| crystal | case | method | remark | result |
|---|---|---|---|---|
| amorphous Al2O3 with 7.2 OH per nm² | reaction O-[C3H9Si]* + MoO2Cl2 → O-MoO2Cl* + [C3H9Si]Cl at a full inhibitor layer of chlorotrimethylsilane (bound by SiMe3Cl + H* → SiC3H9* + HCl; 2.7 per nm²), less one molecule per cell,, 1.11 nm² cell, gas at 10 Pa | transition-state theory on optB88-vdW//r2SCAN+rVV10 | not checked against measurements; one patch of a glass that a learned potential made; the slab has a lower form; with estimated vibrations | log₁₀ of the net reaction rate per surface site (s⁻¹) at 250 °C, side reactions ignored -3.7; log₁₀ of the net reaction rate per surface site (s⁻¹) at 400 °C, side reactions ignored -3.3; log₁₀ of the net reaction rate per surface site (s⁻¹) at 550 °C, side reactions ignored -3.0 |
| amorphous SiO2 surface with an OH density of 4.1 nm⁻² | reaction Mo(CO)6 → Mo(CO)5* + CO at a full inhibitor layer of (dimethylamino)trimethylsilane (bound by SiMe3(NMe2) + H* → SiC3H9* + C2H7N; 2.8 per nm²), less one molecule per cell,, cell footprint 1.45 nm², gas pressure set to 10 Pa | transition-state theory on optB88-vdW//r2SCAN+rVV10 | not checked against measurements; one patch of a glass that a learned potential made; the slab has a lower form; with estimated vibrations | log₁₀ of the net reaction rate per surface site (s⁻¹) at 150 °C, side reactions ignored -7.3; log₁₀ of the net reaction rate per surface site (s⁻¹) at 250 °C, side reactions ignored -5.9; log₁₀ of the net reaction rate per surface site (s⁻¹) at 350 °C, side reactions ignored -4.9 |
| amorphous Si3N4 with surface densities of 4.3 NH2 and 4.3 NH per nm² | reaction [C2H3O2]* + Ru(cymene)(chd) → [C2H3O2]Ru(cymene)* + chd (Ru(cymene)(chd) = (1,3-cyclohexadiene)(p-cymene)ruthenium) at a full inhibitor layer of acetic acid (bound by AcOH + NH2* → C2H3O2* + NH3; 4.3 per nm²), cell footprint 1.16 nm², gas pressure set to 10 Pa | transition-state theory on r2SCAN+rVV10 | not checked against measurements; from a constrained structure, not a true saddle; its edge-sharing tetrahedra may be unusually reactive; one patch of a glass that a learned potential made; the slab has a lower form; the true top may be higher; with estimated vibrations | log₁₀ of the net reaction rate per surface site (s⁻¹) at 150 °C, side reactions ignored -32.1; log₁₀ of the net reaction rate per surface site (s⁻¹) at 250 °C, side reactions ignored -26.1; log₁₀ of the net reaction rate per surface site (s⁻¹) at 350 °C, side reactions ignored -22.1 |
| bare Ru(0001) | reaction C6H13S* → C6H13* + S* at a full inhibitor layer of hexanethiol (bound by HexSH → C6H13S* + ½ H2; 5.7 per nm²), 1.57 nm² cell | transition-state theory on rev-vdW-DF2//r2SCAN+rVV10 | r2SCAN+rVV10 missed its lab check on layers' densities and losses; the loss may only thin the layer; the product can fall back, so it assumes a further step that takes 1 s; the products may lie far above their lowest places | log₁₀ of the net reaction rate per surface site (s⁻¹) at 150 °C, side reactions ignored -4.3; log₁₀ of the net reaction rate per surface site (s⁻¹) at 250 °C, side reactions ignored -3.4; log₁₀ of the net reaction rate per surface site (s⁻¹) at 350 °C, side reactions ignored -2.9; log₁₀ of the net reaction rate per surface site (s⁻¹) at 450 °C, side reactions ignored -2.5 |
| amorphous TiO2 surface with an OH density of 4.1 nm⁻² | reaction O-[C5H13O2Si]* + HfCl4 → O-HfCl3* + [C5H13O2Si]Cl* at a full inhibitor layer of trimethoxy(propyl)silane (bound by Si(nPr)(OMe)3 + H* → SiC5H13O2* + CH4O; 2.0 per nm²), cell footprint 1.46 nm², gas pressure set to 10 Pa | transition-state theory on ωB97M-V//r2SCAN+rVV10 | not checked against measurements; from a constrained structure, not a true saddle; one patch of a glass that a learned potential made; the product can fall back, so it assumes a further step that takes 1 s; the top may be a constrained point on the way into the layer; with estimated vibrations | log₁₀ of the net reaction rate per surface site (s⁻¹) at 150 °C, side reactions ignored -11.9; log₁₀ of the net reaction rate per surface site (s⁻¹) at 250 °C, side reactions ignored -9.6; log₁₀ of the net reaction rate per surface site (s⁻¹) at 350 °C, side reactions ignored -9.6 |
| clean (110) surface of tungsten | reaction MoOF4 → MoF4* + O* at a full inhibitor layer of acetic acid (bound by AcOH → C2H3O2* + ½ H2; 7.4 per nm²), cell footprint 1.48 nm², gas pressure set to 10 Pa | transition-state theory on r2SCAN+rVV10 | not checked against measurements; each molecule is taken to wait as the bound ion; from a constrained structure, not a true saddle; the adsorbed precursor is ionized, so this holds only at about one per cell; the inhibitors move aside, over an unknown barrier; the product can fall back, so it assumes a further step that takes 1 s; with estimated vibrations | log₁₀ of the net reaction rate per surface site (s⁻¹) at 250 °C, side reactions ignored -8.8; log₁₀ of the net reaction rate per surface site (s⁻¹) at 400 °C, side reactions ignored -6.1; log₁₀ of the net reaction rate per surface site (s⁻¹) at 550 °C, side reactions ignored -6.1 |
| bare TiN(100) | reaction [C6H6N]* + Mo(PhEt)2 → [C6H6N]Mo(PhEt)* + PhEt (Mo(PhEt)2 = bis(ethylbenzene)molybdenum) at a full inhibitor layer of aniline (bound by aniline → C6H6N* + ½ H2; 4.5 per nm²), 1.78 nm² cell, gas at 10 Pa | transition-state theory on optB88-vdW//r2SCAN+rVV10 | not checked against measurements; a structure isn't fully relaxed; from a constrained structure, not a true saddle; the final products' energy is unknown; with estimated vibrations | log₁₀ of the net reaction rate per surface site (s⁻¹) at 150 °C, side reactions ignored -64.9; log₁₀ of the net reaction rate per surface site (s⁻¹) at 250 °C, side reactions ignored -52.9; log₁₀ of the net reaction rate per surface site (s⁻¹) at 350 °C, side reactions ignored -44.6 |
| bare Cu(100) | reaction BuSH → SH* + C4H9* (BuSH = butanethiol), 1.01 nm² cell, gas at 10 Pa | transition-state theory on r2SCAN+rVV10 | this method missed its lab check on sticking probabilities; the product can fall back, so it assumes a further step that takes 1 s; with estimated vibrations | log₁₀ of the net reaction rate per surface site (s⁻¹) at 150 °C, side reactions ignored 3.4; log₁₀ of the net reaction rate per surface site (s⁻¹) at 250 °C, side reactions ignored 3.5; log₁₀ of the net reaction rate per surface site (s⁻¹) at 350 °C, side reactions ignored 1.3; log₁₀ of the net reaction rate per surface site (s⁻¹) at 450 °C, side reactions ignored -0.7 |
| amorphous HfO2 surface with an OH density of 6.7 nm⁻² | reaction O-H* + MoF6 → O-MoF5* + HF (with that O pulled off the surface), cell footprint 1.19 nm², gas pressure set to 10 Pa | transition-state theory on rev-vdW-DF2//r2SCAN+rVV10 | this method missed its lab check on sticking probabilities; a higher saddle may lie on the way; a lower path may exist; includes a rearrangement of the surface; one patch of a glass that a learned potential made; other bonds change too; with estimated vibrations | log₁₀ of the net reaction rate per surface site (s⁻¹) at 150 °C, side reactions ignored 2.6; log₁₀ of the net reaction rate per surface site (s⁻¹) at 250 °C, side reactions ignored 4.0; log₁₀ of the net reaction rate per surface site (s⁻¹) at 350 °C, side reactions ignored 4.2; log₁₀ of the net reaction rate per surface site (s⁻¹) at 450 °C, side reactions ignored 4.1 |
| clean (110) surface of molybdenum | reaction Mo(NtBu)2(NMe2)2 → Mo(NtBu)2(NMe2)* + NMe2* (Mo(NtBu)2(NMe2)2 = bis(tert-butylimido)bis(dimethylamido)molybdenum), cell footprint 1.54 nm², gas pressure set to 10 Pa | transition-state theory on optB88-vdW//r2SCAN+rVV10 | r2SCAN+rVV10 missed its lab check on sticking probabilities; with estimated vibrations | log₁₀ of the net reaction rate per surface site (s⁻¹) at 150 °C, side reactions ignored 4.1; log₁₀ of the net reaction rate per surface site (s⁻¹) at 250 °C, side reactions ignored 4.1; log₁₀ of the net reaction rate per surface site (s⁻¹) at 350 °C, side reactions ignored 4.0; log₁₀ of the net reaction rate per surface site (s⁻¹) at 450 °C, side reactions ignored 3.9 |